DFT results

r2SCAN+rVV10 predicts that MnSe2 in P63/mmc (on the lattice of VSe2) has an average nearest-neighbor distance of 2.485 Å and an avg. NN distance at the Mn site (6 neighbors) of 2.485 Å.
DFT-r2SCAN gives potassium lutetium oxide (KLuO2) in P6_3/mmc (at the lattice parameters of KYO2) a softest optical mode frequency at q = 0 (negative if unstable) of 38.01 1/cm, a mean clamped-ion dielectric constant of 3.404, a direction-averaged n(0) of 1.845 and a signed birefringence (nε − nω) of -0.151.
DFT-r2SCAN gives silver bismuth sulfide (Ag3BiS4) in I-42m a lattice constant a of 5.843 Å, a c-axis length of 11.69 Å, a ρ of 5.500 g/cc and an average nearest-neighbor distance of 2.524 Å.
DFT-PBEsol predicts that titanium molybdenum aluminum carbide (Ti2MoAlC2) in P6_3mc has a bulk modulus B of 194 GPa.